DFT results

compound & symmetry & system & method & remark & result \\
\hline
ordered Sr$_{0.5}$Ca$_{0.5}$Mg$_2$Ag$_4$ & #123 & - & MS-B86bl & - & near-Fermi-level density of states (DOS, window half-width ≈ 0.4 eV) 0.360 states/eV per atom; mixing enthalpy with respect to I4/mmm CaMg$_2$Ag$_4$ and I4/mmm SrMg$_2$Ag$_4$ 1.541 meV per atom \\
A7 antimony & - & - & MN15-L & doubtful: the k-mesh, or the interpolation on it, may be too coarse & near-Fermi-level density of states (DOS, window half-width ≈ 0.4 eV) 0.143 states/eV per atom \\
NiCu$_2$Al & #119 & neutral vacant copper site (site 1 of 2), relative to the pure elements, supercell of 32 atoms & HSE & doubtful: it includes the strain energy of another functional's geometry & formation enthalpy 1.04 eV \\
BaCu$_2$InS$_4$ & #121 & neutral vacant barium site, 32 atoms per supercell & r2SCAN+rVV10+SOC & doubtful: the average over energy may be far from the value at the Fermi level itself, and can even change the other way & near-Fermi-level density of states (DOS, window half-width ≈ 0.4 eV) 0.419 states/eV per atom \\